First-principles data

crystal & symmetry & case & theory & meta-GGA (r2SCAN) adsorption energy for *F [eV] \\
\hline
CoIr$_{2}$ (0001) surface & #164 & slab: large & DFT-r2SCAN & 0.57 \\
Fe$_{6}$CoAu$_{2}$ (001) surface & #139 & slab: large & DFT-r2SCAN & 0.56 \\
Ti$_{2}$BeGe$_{3}$Te (001) surface & #129 & slab: large & DFT-r2SCAN & -0.04 \\
Au$_{2}$Ti$_{6}$N$_{5}$ (0001) surface & #166 & slab: large & DFT-r2SCAN & 0.07 \\
Pt$_{2}$Ti$_{13}$N$_{12}$ (001) surface & #139 & - & DFT-r2SCAN & -1.73 \\
Ru$_{2}$IrPt$_{2}$Au$_{2}$ (100) surface & #62 & - & DFT-r2SCAN & 1.29 \\
CoPt$_{3}$Sn$_{4}$ (110) surface & #64 & slab: large & DFT-r2SCAN & -0.64 \\
Pd$_{2}$PtCu$_{4}$ (0001) surface & #166 & slab: large & DFT-r2SCAN & 0.69 \\
TiAg2Al5 & P4/mmm & (112) surface & DFT-r2SCAN & -1.51 \\
Pt2Hf7N6 & P63/mmc & (10-10) surface & DFT-r2SCAN & -2.86 \\
Ni$_{3}$IrPt$_{2}$ (0001) surface & #156 & slab: large & DFT-r2SCAN & 0.94 \\
TiGeAs (001) surface & #129 & slab: large & DFT-r2SCAN & -0.17 \\
Ta3C2 & P-3m1 & (01-17) surface & DFT-r2SCAN & -2.53 \\
NiPd & R-3m & (0001) surface, slab: large & DFT-r2SCAN & 0.45 \\
Ag3Cu4O8 & P-1 & (20-1) surface, slab: large & DFT-r2SCAN & 0.95 \\
Zr$_{10}$Ta$_{7}$C$_{16}$O$_{2}$ (0001) surface & #164 & slab: large & DFT-r2SCAN & 0.64 \\